| formula | space group | theory | remark | calculated offset of the absorption onset above the band gap [eV] | direct absorption onset at α = 10 μm⁻¹ [eV] | direct contribution to the absorption coefficient at 589 nm [per μm] | ideal solar cell efficiency for a 0.5 μm thick absorber with direct absorption only [%] |
|---|---|---|---|---|---|---|---|
| monoclinic Tl3PmEr2Se6 | C2/m | r²SCAN+rVV10 shifted to the HSE06 gap | 4f levels left out | 1.10 | 3.39 | 0.016 | 4.3 |
| Bi3B6O14 | P1 | r²SCAN shifted to the HSE06 gap | - | 0.29 | 1.09 | 10 | 20.6 |
| monoclinic K2Sc2PaSe6 | C2/m | r²SCAN+rVV10 shifted to the HSE06 gap | - | 0.02 | 4.04 | 6.8 | 20.8 |
| monoclinic Sc3O3N | P21/m | r²SCAN shifted to the HSE06 gap | - | 0.72 | 3.48 | 0.00 | 3.7 |